Computed values

We ran GGA-PBEsol on PdCuIn4 in I422 (remark: doubtful) and found that its N(E) within ~0.2 eV of EF is 0.385 states/eV per atom.

We ran MVS on Sn4CdTe5 in I4/m and found that its N(E) within ~0.2 eV of EF is 0.083 states/eV per atom.

We ran vdW-DF3-opt1 on Mg2ScZrAu2Cu2 in P-4m2 and found that its N(E) within ~0.2 eV of EF is 0.607 states/eV per atom.

When WCo3Si4 in R3 is calculated with GGA-PBEsol, the N(E) within ~0.2 eV of EF is 0.747 states/eV per atom, the VRH shear modulus G is 95.07 GPa, the VRH Young's modulus is 248.7 GPa, the elastic stiffness coefficient c11 is 342.0 GPa, the elastic stiffness coefficient c12 is 134.5 GPa and the elastic stiffness coefficient c13 is 159.0 GPa.

We ran SOGGA on ordered Sn0.5Ge0.5 in Pmma (at 4 GPa) and found that its N(E) within ~0.2 eV of EF is 0.073 states/eV per atom.

When B2 PdAl in Pm-3m (+1.2% biaxial strain in the (001) plane) is calculated with r2SCAN+rVV10, the N(E) within ~0.2 eV of EF is 0.301 states/eV per atom and the Fermi velocity averaged over the Fermi surface is 10.94 10⁵ m/s.

When TiB in Cmcm is calculated with HSEsol+SOC, the N(E) within ~0.2 eV of EF is 0.340 states/eV per atom and the Fermi velocity averaged over the Fermi surface is 5.665 10⁵ m/s.

When Cu2CdSnS2Te2 in Fmm2 is calculated with LDA, the N(E) within ~0.2 eV of EF is 0.095 states/eV per atom.

We ran GGA-PBEsol on GaAl3N3P in Cm ((010) biaxial strain, ε = +1.5%) and found that its N(E) within ~0.2 eV of EF is 0.067 states/eV per atom, its E(ε) − E(0) is 4.615 meV/atom and its average of the two in-plane principal stresses (tension taken as positive) is 3.632 GPa.

When NiAs-type AlAs in P63/mmc (-2.4% biaxial strain in the (0001) plane) is calculated with GGA-PBEsol, the N(E) within ~0.2 eV of EF is 0.235 states/eV per atom, the Fermi velocity averaged over the Fermi surface is 6.244 10⁵ m/s and the average of the two in-plane principal stresses (tension taken as positive) is -4.133 GPa.

When PbGe in Imm2 (keeping the SnGe lattice) is calculated with optB88-vdW, the N(E) within ~0.2 eV of EF is 0.118 states/eV per atom.

When Bi2Ir in Fm-3m is calculated with OFR2, the N(E) within ~0.2 eV of EF is 0.537 states/eV per atom and the Fermi velocity averaged over the Fermi surface is 7.486 10⁵ m/s.